[r2SCAN meta-GGA] Pd4Si (Cmmm): permittivity at 633 nm (ε1) = -3.1, permittivity at 633 nm (ε2) = 16
[r2SCAN meta-GGA] Co2Sc2Ge (Immm): states at the Fermi level = 0.40 per eV per atom
[r2SCAN meta-GGA] ZnPd3Y4 (Pmm2): states at the Fermi level = 0.59 per eV per atom
[GW (G₀W₀@r2SCAN)] Sn3BaO4 (P-62c): calculated band gap = 3.11 eV
[r2SCAN meta-GGA] Sn8TiLa4 (Pmm2): mean Bader charge (La) = 1.39 e, mean Bader charge (Ti) = 0.90 e, mean Bader charge (Sn) = -0.81 e
[r2SCAN meta-GGA] Cu2Pt3Fe2 (Cmmm): site moments (Fe) = 3.28 μB, site moments (Cu) = 0.05 μB
[r2SCAN+rVV10] TcNaCsI6 (P312): nearest neighbours (Tc–I) = 2.74 Å, nearest neighbours (Na–I) = 3.11 Å, nearest neighbours (Cs–I) = 3.77 Å
[r2SCAN shifted to the HSE06 gap] IrRuSr2O6 (R-3): refractive index at 589 nm (across c) = 2.79, refractive index at 589 nm (along c) = 2.83
[r2SCAN meta-GGA] Pt8LaSrB2 (P6/mmm): interband ε2 (0.5 eV) = 68, interband ε2 (0.75 eV) = 43, interband ε2 (1 eV) = 35, interband ε2 (1.25 eV) = 36, interband ε2 (1.5 eV) = 21, interband ε2 (2 eV) = 21
[r2SCAN meta-GGA] In2RuY4 (C2/m): net moment = 0.00 μB per atom
[r2SCAN meta-GGA] SnAuSr (C2/m): mean Bader basin volume (Sr) = 19.6 Å³, mean Bader basin volume (Au) = 30.6 Å³, mean Bader basin volume (Sn) = 29.6 Å³
[r2SCAN meta-GGA] Ir2FeV (P4/mmm): nearest neighbours (Fe–Ir) = 2.64 Å, nearest neighbours (V–Ir) = 2.64 Å
[r2SCAN meta-GGA] W3Ta (Fm-3m): states at the Fermi level per eV per atom of its element (Ta 5d) = 0.24, states at the Fermi level per eV per atom of its element (W 5d) = 0.33
[r2SCAN meta-GGA] Al2Co (Fd-3m): elastic constant (C11) = 283 GPa, elastic constant (C12) = 74.4 GPa, elastic constant (C44) = 71.5 GPa
[r2SCAN meta-GGA] Sn12Pd4La (Im-3): energy of formation = -0.35 eV per atom
[r2SCAN shifted to the HSE06 gap + spin-orbit coupling] SrRbCsI4 (I4mm): onset of direct absorption at 1 per μm = 4.50 eV, calculated onset above band gap = 0.08 eV, onset of direct absorption at 10 per μm = 5.13 eV, direct absorption at 589 nm = 0.00 per μm, efficiency of an ideal solar cell 0.5 μm thick by direct absorption = 0.0 %